{"formula": "monoclinic Hf3PtS8", "sg": "P2/m, No. 10", "case": "isolated sheet, 2-layer", "xc": "rVV10", "electron affinity [eV]": 5.31}
{"formula": "tetragonal Nb8Co(100) surface", "sg": "I4/mmm, No. 139", "case": "4.8 Å thick layer", "xc": "PBEsol", "density of states within about 0.2 eV of the Fermi level [states/eV per atom]": 1.109, "spin polarisation near the Fermi level [%]": 2.92, "largest spin moment on one atom [μB]": 1.026}
{"formula": "tetragonal Nb2Ir2In", "sg": "P4/mbm, No. 127", "xc": "BEEF-vdW", "density of states within about 0.2 eV of the Fermi level [states/eV per atom]": 0.559}
{"formula": "Mg3CdZn4O8", "sg": "P3m1", "xc": "DD-RSH-CAM", "computed widest gap near the Fermi level [eV]": 3.596, "computed gap between filled and empty levels [eV]": 3.596}
{"formula": "TaMoIr2Co4", "sg": "Amm2", "case": "neutral Ta vacancy, 32-atom cell", "xc": "r²SCAN+rVV10", "density of states within about 0.4 eV of the Fermi level [states/eV per atom]": 0.726, "spin polarisation near the Fermi level [%]": -34.70, "net spin moment of the cell [μB]": 17.55, "largest spin moment on one atom [μB]": 1.672}
{"formula": "monoclinic HfZr2TiTe8", "sg": "P2/m, No. 10", "case": "Br_Te defect (next to 1 Ti and 2 Zr), 1 in every 16 substituted", "xc": "rVV10", "density of states within about 0.4 eV of the Fermi level [states/eV per atom]": 0.450}
{"formula": "rhombohedral CaHf4S8", "sg": "R-3m, No. 166", "case": "v_Hf^0 defect (site 1 of 2), vs. pure elements, 26 atoms/cell", "xc": "r²SCAN+SOC", "remark": "doubtful: it includes the strain energy of another functional's geometry", "defect formation energy [eV]": 4.78}
{"formula": "tetragonal AgCuAl2Te4(100) surface", "sg": "I-42m, No. 121", "case": "15.2 Å thick layer", "xc": "HSE06", "computed band gap [eV]": 1.29}
{"formula": "orthorhombic Sr5BiAs2", "sg": "Fmmm, No. 69", "case": "Ni_As defect, 1 in every 8 substituted", "xc": "r²SCAN", "spin polarisation near the Fermi level [%]": -5.74, "largest spin moment on one atom [μB]": 0.154}
{"formula": "hexagonal HfNb2WN4", "sg": "P-6m2, No. 187", "case": "v_W^0 defect, vs. pure elements, 32 atoms/cell", "xc": "PBEsol", "defect formation energy [eV]": -0.79}
{"formula": "antiferroelectric KCN(001) surface", "case": "15.8 Å thick layer", "xc": "PBEsol", "electron affinity [eV]": 1.90}
{"formula": "Y3Pd2", "sg": "R-3", "case": "Hf substituting for Y (10-fold site), 1 in 18", "xc": "HSE06", "density of states within about 0.4 eV of the Fermi level [states/eV per atom]": 0.798}
{"formula": "tetragonal ordered Hf0.6Ti0.4N", "sg": "I4/mmm, No. 139", "case": "Sn_Hf defect (site 2 of 2), 1 in every 15 substituted", "xc": "r²SCAN", "density of states within about 0.4 eV of the Fermi level [states/eV per atom]": 0.372}
{"formula": "monoclinic Ti6N5(110) surface", "sg": "C2/m, No. 12", "case": "8.5 Å thick layer", "xc": "r²SCAN+D3(BJ)-ATM", "work function [eV]": 3.25}
{"formula": "Li2BaGeO4", "sg": "I-42m", "case": "(100) surface, 5.4 Å film", "xc": "SevenNet-0 (machine-learned potential)", "surface energy [J/m2]": 0.69}
{"formula": "orthorhombic Sr2Pd2Ga(100) surface", "sg": "Immm, No. 71", "case": "4.3 Å thick layer", "xc": "LDA", "computed band gap [eV]": 0.00}
{"formula": "TaCoAl5", "sg": "P4/mmm", "case": "neutral Ta-on-Al antisite (12-fold site), 28-atom cell, from the pure elements", "xc": "WC", "remark": "doubtful: it includes the strain energy of another functional's geometry", "defect formation energy [eV]": -0.15}
{"formula": "cubic TaVFe4", "sg": "F-43m, No. 216", "case": "Ta_V^0 defect, simulation box of 24 atoms", "xc": "PBEsol+SOC", "remark": "doubtful: the result may owe much to the strain of another method's geometry", "net spin moment of the cell [μB]": 19.56, "largest spin moment on one atom [μB]": 1.600}
{"formula": "tetragonal ordered Cd0.8Zn0.2Te(100) surface", "sg": "I-4, No. 82", "case": "10.1 Å thick layer", "xc": "r²SCAN+D4", "computed band gap [eV]": 1.37, "observed": "Cd0.8Zn0.2Te (alloy, F-43m): optical gap 1.57 eV (300 K, transmission cut-on energy, optical transmission)"}
{"formula": "tetragonal WRu3", "sg": "I4/mmm, No. 139", "xc": "HSE12", "density of states within about 0.2 eV of the Fermi level [states/eV per atom]": 0.578}
{"formula": "rhombohedral Ti3Mo3Ru7", "sg": "R3m, No. 160", "xc": "HSE06", "density of states within about 0.4 eV of the Fermi level [states/eV per atom]": 0.930}
{"formula": "trigonal Ba5V5O14", "sg": "P-3m1, No. 164", "case": "As_O defect (2-fold site), 1 in every 14 substituted", "xc": "r²SCAN+D3(BJ)-ATM", "substitution energy [eV]": 4.43}
{"formula": "monoclinic TiVS3(010) surface", "sg": "P21/m, No. 11", "case": "9.7 Å thick layer", "xc": "r²SCAN", "surface energy [J/m2]": 0.83}
{"formula": "Cu2HgSiSeTe3", "sg": "Cm", "case": "In substituting for Hg, 1 in 4", "xc": "r²SCAN", "lattice constant a [Å]": 8.682, "lattice constant b [Å]": 8.612, "lattice constant c [Å]": 7.150, "mean distance from the doped site to its 4 nearest neighbours [Å]": 2.870, "change in volume per atom [%]": 0.890}
{"formula": "rhombohedral Y8CTe3S3", "sg": "R-3m, No. 166", "case": "Te_Y^0 defect (5-fold site), simulation box of 30 atoms", "xc": "r²SCAN", "density of states within about 0.4 eV of the Fermi level [states/eV per atom]": 0.404}
{"formula": "Ti5Co4Al", "sg": "P4/mmm", "case": "(110) surface, 6.1 Å film", "xc": "EAM (force field)", "surface energy [J/m2]": 1.59}
{"formula": "orthorhombic Cr5Fe3(010) surface", "sg": "Cmmm, No. 65", "case": "3.9 Å thick layer", "xc": "EV93", "remark": "doubtful: the cells may be in different spin or electronic states, so their differences needn't come from the stated change", "work function [eV]": 4.17}
{"formula": "tetragonal AgSn(110) surface", "sg": "I4/m, No. 87", "case": "7.5 Å thick layer", "xc": "PET-OMat-S (machine-learned potential)", "surface energy [J/m2]": 0.34}
{"formula": "tetragonal Ti2TaNi", "sg": "P4/mmm, No. 123", "xc": "r²SCAN", "volume [Å³/atom]": 15.5}
{"formula": "FeNi7", "sg": "P4/mmm", "case": "neutral Ni vacancy (site 1 of 3), 32-atom cell, Ni-rich", "xc": "r²SCAN", "defect formation energy [eV]": 1.68}
{"formula": "rhombohedral RaB2PbO6", "sg": "R-3, No. 148", "case": "O_i^0 defect, simulation box of 40 atoms", "xc": "HSE06", "computed widest gap near the Fermi level [eV]": 1.793, "computed gap between filled and empty levels [eV]": 1.642, "net spin moment of the cell [μB]": 2, "largest spin moment on one atom [μB]": 0.882}
{"formula": "rhombohedral VTa2NbC4(11-20) surface", "sg": "R3m, No. 160", "case": "7.7 Å thick layer", "xc": "PBEsol", "surface energy [J/m2]": 3.53}